DFT results

formula & space group & system & functional & remark & highest Γ-point phonon frequency [cm⁻¹] \\
\hline
Al3NiRu2 & P-3m1, No. 164 & +3% (0001) biaxial strain & hybrid DFT (HSE06) & without LO-TO splitting & 375 \\